Computed values

Formula; Symmetry; Functional; Result
strontium metatantalate (SrTa₂O₆); P3̄1m; r2SCAN; "mean atoms-in-molecules (AIM) charge on Sr 1.72 e; mean atoms-in-molecules (AIM) charge on Ta 3.01 e; mean atoms-in-molecules (AIM) charge on O -1.29 e"
Ni₈Ga; I4/mmm; r2SCAN; "mean atoms-in-molecules (AIM) charge on Ni -0.06 e; mean atoms-in-molecules (AIM) charge on Ga 0.46 e"
KCoCrF₆; P1̄; r2SCAN+U; "mean atoms-in-molecules (AIM) charge on K 0.93 e; mean atoms-in-molecules (AIM) charge on Co 1.56 e; mean atoms-in-molecules (AIM) charge on Cr 2.07 e; mean atoms-in-molecules (AIM) charge on F -0.76 e"
G-phase Zr₆Ni₁₆Ge₇; -; r2SCAN; "mean atoms-in-molecules (AIM) charge on Zr 1.51 e; mean atoms-in-molecules (AIM) charge on Ni -0.46 e; mean atoms-in-molecules (AIM) charge on Ge -0.25 e"
mercuric tellurite (HgTeO₃); P1̄; r2SCAN; "mean atoms-in-molecules (AIM) charge on Hg 1.10 e; mean atoms-in-molecules (AIM) charge on Te 2.35 e; mean atoms-in-molecules (AIM) charge on O -1.15 e"
hexagonal lanthanum trichloride; -; r2SCAN+rVV10; "mean atoms-in-molecules (AIM) charge on La 2.13 e; mean atoms-in-molecules (AIM) charge on Cl -0.71 e"
Cs₂RbPa₂O₇; I4/mmm; r2SCAN; "mean atoms-in-molecules (AIM) charge on Cs 0.85 e; mean atoms-in-molecules (AIM) charge on Rb 0.84 e; mean atoms-in-molecules (AIM) charge on Pa 2.94 e; mean atoms-in-molecules (AIM) charge on O -1.20 e"
TiNb₂Ge₆; C222; r2SCAN; "mean atoms-in-molecules (AIM) charge on Ti 1.29 e; mean atoms-in-molecules (AIM) charge on Nb 0.95 e; mean atoms-in-molecules (AIM) charge on Ge -0.53 e"
CsCeCr₂O₈; C2/m; r2SCAN+U; "mean atoms-in-molecules (AIM) charge on Cs 0.93 e; mean atoms-in-molecules (AIM) charge on Ce 2.28 e; mean atoms-in-molecules (AIM) charge on Cr 2.21 e; mean atoms-in-molecules (AIM) charge on O -0.95 e"
LaZn₂Ga₂; P4/nmm; r2SCAN; "mean atoms-in-molecules (AIM) charge on La 1.47 e; mean atoms-in-molecules (AIM) charge on Zn -0.28 e; mean atoms-in-molecules (AIM) charge on Ga -0.45 e"
CH₃ClN₄O₄; P2₁/c; r2SCAN+rVV10; "mean atoms-in-molecules (AIM) charge on C 1.20 e; mean atoms-in-molecules (AIM) charge on H 0.47 e; mean atoms-in-molecules (AIM) charge on N -0.43 e; mean atoms-in-molecules (AIM) charge on Cl 3.32 e; mean atoms-in-molecules (AIM) charge on O -1.05 e"
Hf₅Co₂Pt; I4/mcm; r2SCAN; "mean atoms-in-molecules (AIM) charge on Hf 1.29 e; mean atoms-in-molecules (AIM) charge on Co -1.82 e; mean atoms-in-molecules (AIM) charge on Pt -2.82 e"
Zr₈Sb; I4/mmm; r2SCAN; "mean atoms-in-molecules (AIM) charge on Zr 0.21 e; mean atoms-in-molecules (AIM) charge on Sb -1.63 e"
Sr₂DySbO₆; P2₁/c; r2SCAN; "mean atoms-in-molecules (AIM) charge on Sr 1.62 e; mean atoms-in-molecules (AIM) charge on Dy 2.17 e; mean atoms-in-molecules (AIM) charge on Sb 3.05 e; mean atoms-in-molecules (AIM) charge on O -1.41 e"
Ca₂ThH₈; Immm; r2SCAN; "mean atoms-in-molecules (AIM) charge on Ca 1.50 e; mean atoms-in-molecules (AIM) charge on Th 2.23 e; mean atoms-in-molecules (AIM) charge on H -0.65 e"
Mg₃Ga₂; Immm; r2SCAN; "mean atoms-in-molecules (AIM) charge on Mg 1.48 e; mean atoms-in-molecules (AIM) charge on Ga -2.22 e"
cubic double perovskite strontium magnesium molybdenum oxide; -; r2SCAN; "mean atoms-in-molecules (AIM) charge on Sr 1.65 e; mean atoms-in-molecules (AIM) charge on Mg 1.76 e; mean atoms-in-molecules (AIM) charge on Mo 2.88 e; mean atoms-in-molecules (AIM) charge on O -1.32 e"
K4MnSc3Te8; R-3m; r2SCAN+rVV10; "mean atoms-in-molecules (AIM) charge on K 0.78 e; mean atoms-in-molecules (AIM) charge on Mn 1.03 e; mean atoms-in-molecules (AIM) charge on Sc 1.72 e; mean atoms-in-molecules (AIM) charge on Te -1.16 e"
AuSb₂Se; Pmmm; r2SCAN; "mean atoms-in-molecules (AIM) charge on Au -0.54 e; mean atoms-in-molecules (AIM) charge on Sb 0.60 e; mean atoms-in-molecules (AIM) charge on Se -0.66 e"
calcium hexafluoroplatinate(IV) (CaPtF₆); R3̄; r2SCAN; "mean atoms-in-molecules (AIM) charge on Ca 1.72 e; mean atoms-in-molecules (AIM) charge on Pt 2.07 e; mean atoms-in-molecules (AIM) charge on F -0.63 e"
Y2Ag3In; Fmmm; r2SCAN; "mean atoms-in-molecules (AIM) charge on Y 1.63 e; mean atoms-in-molecules (AIM) charge on Ag -0.88 e; mean atoms-in-molecules (AIM) charge on In -0.63 e"
ZrPd₅Pt₂; Pbam; r2SCAN; "mean atoms-in-molecules (AIM) charge on Zr 1.89 e; mean atoms-in-molecules (AIM) charge on Pd -0.15 e; mean atoms-in-molecules (AIM) charge on Pt -0.56 e"
C₄H₄O₆Pb; P2₁2₁2₁; r2SCAN+rVV10; "mean atoms-in-molecules (AIM) charge on Pb 1.55 e; mean atoms-in-molecules (AIM) charge on H 0.37 e; mean atoms-in-molecules (AIM) charge on C 1.12 e; mean atoms-in-molecules (AIM) charge on O -1.25 e"
Zr7Te; Fm-3m; r2SCAN; "mean atoms-in-molecules (AIM) charge on Zr 0.21 e; mean atoms-in-molecules (AIM) charge on Te -1.47 e"
RaSr₅Se₆; C2/m; r2SCAN+rVV10; "mean atoms-in-molecules (AIM) charge on Ra 1.44 e; mean atoms-in-molecules (AIM) charge on Sr 1.51 e; mean atoms-in-molecules (AIM) charge on Se -1.50 e"
Ca₂MgRh₂; P4/mbm; r2SCAN; "mean atoms-in-molecules (AIM) charge on Ca 1.28 e; mean atoms-in-molecules (AIM) charge on Mg 1.30 e; mean atoms-in-molecules (AIM) charge on Rh -1.93 e"
PbGa₂I₂Br₂; C2/m; r2SCAN+rVV10; "mean atoms-in-molecules (AIM) charge on Pb 1.06 e; mean atoms-in-molecules (AIM) charge on Ga 0.64 e; mean atoms-in-molecules (AIM) charge on I -0.54 e; mean atoms-in-molecules (AIM) charge on Br -0.63 e"
Sr2AgSn8; P4/mmm; r2SCAN; "mean atoms-in-molecules (AIM) charge on Sr 1.31 e; mean atoms-in-molecules (AIM) charge on Ag -0.36 e; mean atoms-in-molecules (AIM) charge on Sn -0.28 e"
Ba2Ge; Fm-3m; r2SCAN; "mean atoms-in-molecules (AIM) charge on Ba 1.13 e; mean atoms-in-molecules (AIM) charge on Ge -2.25 e"
PtRhSe₄; P2/m; r2SCAN+rVV10; "mean atoms-in-molecules (AIM) charge on Pt 0.13 e; mean atoms-in-molecules (AIM) charge on Rh 0.31 e; mean atoms-in-molecules (AIM) charge on Se -0.11 e"
YSc₂Zr₂; P4/mbm; r2SCAN; "mean atoms-in-molecules (AIM) charge on Y 1.18 e; mean atoms-in-molecules (AIM) charge on Sc 0.94 e; mean atoms-in-molecules (AIM) charge on Zr -1.53 e"
Ca3PdSn3Ge2; P-62m; r2SCAN; "mean atoms-in-molecules (AIM) charge on Ca 1.38 e; mean atoms-in-molecules (AIM) charge on Pd -0.93 e; mean atoms-in-molecules (AIM) charge on Sn -0.22 e; mean atoms-in-molecules (AIM) charge on Ge -1.26 e"